Simulation summary

We ran r2SCAN+rVV10 on a C atom (bonded to H, O and 2 C) of intact adsorbed iPrOH on clean Pd(111) (adsorbed at a surface density of 0.95 × 10¹⁴ per cm²) and found that its C-H bond distance is 1.10 Å, its C-O bond distance is 1.45 Å, its C-C bond distance is 1.51 Å and its height z (z = 0 at the top heavy atom of the adsorbate-free surface) is 3.3 Å. When the gas-phase addition MoO2Br2 + SiCl(CH3)3 → MoO(Si(CH3)3(O))Br2Cl is calculated with ωB97M-V//ωB97X-D3(BJ), the Eckart tunnelling correction κ for the highest-energy TS at 100 °C is 1, the Eckart tunnelling correction κ for the highest-energy TS at 200 °C is 1, the Eckart tunnelling correction κ for the highest-energy TS at 300 °C is 1 and the Eckart tunnelling correction κ for the highest-energy TS at 400 °C is 1. When the etch step *Ga + *OH + HF(g) + NH3(g) → *Ga-F + H2O(g) + NH3(g) (HF turning OH into H2O, with NH3 as the proton's relay) on hydroxylated β-Ga2O3(010), with 5.8 terminal OH and 5.8 bridging OH per nm² (1.37 nm² cell) is calculated with r2SCAN+rVV10, the position of the slab's highest filled level prior to reaction, with the vacuum level set to zero is -6.92 eV, the lowest unoccupied orbital energy of the initial slab on the absolute vacuum scale is -3.52 eV, the slab HOMO energy vs. vacuum after reaction, with any gas-phase product removed is -7.23 eV and the vacuum-referenced energy of the slab's lowest unoccupied state after reaction and desorption of any volatile product is -3.91 eV. When a Zn atom (bonded to 4 O at 1.90 to 2.02 Å) in amorphous In-Ga-Zn oxide (In:Ga:Zn = 1:1:4) (defect-free, quenched sample 5) is calculated with DFT (r2SCAN) (remark: such values missed their lab check; a learned potential made the glass), the QCC C_Q for Zn-67 is 17.5 MHz and the asymmetry η_Q of the quadrupole coupling tensor is 0.69. We ran HSE06-D3(BJ)//r2SCAN+rVV10 on the etch step (*N)2(*NH)GaF → the surface without it + GaF(g) (GaF leaving; once the site has reacted with 1 HF) on bare GaN(10-10) (0.99 nm² cell) (remark: not checked against measurements) and found that its rxn energy (to sep. products) is 7.00 eV and its desorption energy E_des of the volatile product is 3.29 eV. When cubic Y2O3 (Ia-3) (bixbyite-type, [110] tensile loading, all other stress components relaxed) is calculated with DFT (r2SCAN), the transverse strain along [001] at 1% tensile strain is -0.4 %, the transverse strain along [001] at 2.5% tensile strain is -1.0 %, the transverse strain along [001] at 5% tensile strain is -2.1 %, the transverse strain along [001] at 7.5% tensile strain is -3.2 %, the transverse strain along [001] at 10% tensile strain is -4.3 % and the transverse strain along [001] at 12.5% tensile strain is -5.4 %. We ran HSE06 on r2SCAN geometries on an O atom (bonded to 2 Ga and 1 Zn at 1.84 to 1.98 Å) in amorphous Ga-Zn-O with Ga:Zn = 2:1 (pristine structure from quench run 7) (remark: such values missed their lab check; a learned potential made the glass) and found that its C_Q (e²qQ/h) of ¹⁷O is 4.40 MHz. We ran hybrid DFT (HSE06) on a Ga atom (bonded to 3 N at 1.96 to 2.01 Å; 1.9 Å from the defect's centre; 1.6 Å into the Al0.25Ga0.75N from the interface at the Ga face (0001) of GaN) at an N vacancy (charge 0; spin moment 1 μB; 1.0 Å into the Al0.25Ga0.75N from the interface at the Ga face (0001) of GaN) in a stack of Al0.25Ga0.75N/GaN(0001) with the Al0.25Ga0.75N coherently strained to the substrate (remark: one small model of the interface; the alloy is an ordered stand-in) and found that its ground-state IAO charge of Ga is 0.62 e. When a W atom (in Cl3W; bonded to 3 Cl, and to 4 Ir of the surface) of the adsorbed product of the step WCl4* → WCl3* + Cl* (earlier: WCl5 dissociates at its bond to Cl) on clean Ir(111) (adsorbed at a surface density of 0.98 × 10¹⁴ per cm²) is calculated with RPBE ΔSCF on r2SCAN+rVV10 geometries (remark: its lab check passed, but had no case like this; its calibration, in a metal, may not carry over; the product may have lower forms; less sure for a transition metal in a compound), the W 4f7/2 binding energy (referenced to the Fermi level, calibrated to one measured line) is 32.27 eV. We ran harmonic transition-state theory on RPBE//rev-vdW-DF2 on the reaction CH3OH* → CH2OH* + H* on Ru(10-15) precovered with 1.2 dmpd per nm² (1.69 nm² cell, dmpd: 2,4-dimethylpentadienyl) and found that its log10 of the forward rate coefficient in s⁻¹ at 200 °C is 6.0, its log10 of the forward rate coefficient in s⁻¹ at 300 °C is 7.0, its log10 of the forward rate coefficient in s⁻¹ at 400 °C is 7.7 and its log10 of the site-normalized backward rate constant in s⁻¹ at unit coverages, 300 °C is 4.5. We ran PBEsol on r2SCAN+rVV10 geometries on a free-standing (-111) slab of monoclinic (P21/c) HfO2 with 6 cation layers (bare slab, 1 Ca_Hf + 1 V_O per 44 Å² cell, Ca in the 2nd cation layer) (remark: the same calculation in r2SCAN+rVV10 missed its lab check; includes a move of the O vacancy to the surface) and found that its E(Ca at site) − E(Ca at mid-film), negative if favorable is -0.913 eV per Ca. We ran r2SCAN+rVV10 on the ligand transfer Cl* + Hacnac → acnac* + HCl (acnac = 4-iminopent-2-en-2-olate), which hands acnac to a top Mg atom (originally bonded to 5 Cl) on MgCl2 surface with (10-14) orientation (1.56 nm² surface cell) and found that its ZPE correction to E_a (from the adsorbed state) is -0.13 eV, its zero-point contribution to the energy of the transition state above the separated reactants is -0.09 eV and its ZPE correction to the adsorption energy before reaction is 0.04 eV.